Simulation summary

Within r2SCAN, Be9 Ni2 Si1 in R3m, rhombohedral (NSP calculation) is found to have an incompressibility of 153 GPa.